Calculated properties

DD-PBE0 on HSE06 geometries gives the Nb interstitial (Nbᵢ) in Si (silicon) (charge +1, spin 1, about C3v symmetry, nucleus: Si with 4 Si at 2.35 to 2.44 Å and 1 Nb at 2.75 Å, 2.75 Å from the atom with the most spin, mean of 3 alike) (remark: sensitive to the k-mesh; the isotropic part lacks core polarization) a ²⁹Si isotropic hyperfine coupling constant of -2.88 MHz and an anisotropic ²⁹Si hyperfine constant b (A∥ = a + 2b) of -6.87 MHz.